Simulation summary

a Si dangling bond (backed by two Si and one O) near the interface of SiO2 on Si(001) (model 3), 0.7 Å into the Si from interface 2, total charge +1, reaction: Si-H → bare Si + H in a nearby bond by r2SCAN (remark: one path at one site in one model; the same calculation in HSE06 missed its lab check) → reverse reaction barrier 0.71 eV